Task: estimate the TM result for Pb4CdSe5 [I4/mmm].
Answer: me* 0.22 m_e

Q: What does LDA give for Pb3Sb2O8 [C2/m]?
A: The me* is 0.37 m_e.